DFT results

## InYO3 (space group Pnma)
r2SCAN results
net moment: 0.00 μB/atom

## CaFe2O4-type Dy2BaO4
r2SCAN results
remark: 4f moments left out
net moment: 0.00 μB/atom

## YNa3Br6 (space group P21/c)
r2SCAN+rVV10 results
net moment: 0.00 μB/atom

## NiZr12Sn3O32 (space group P1)
PBE0 results
net moment: 0.00 μB/atom

## Ag2In2Se3S (space group C2)
r2SCAN+rVV10 results
net moment: 0.00 μB/atom

## InPd6Mg (space group I4mm)
r2SCAN results
net moment: 0.00 μB/atom

## Pt11SiS24 (space group R-3)
rev-vdW-DF2 results
net moment: 0.00 μB/atom

## TaNbO5 (space group Pnma)
r2SCAN results
net moment: 0.00 μB/atom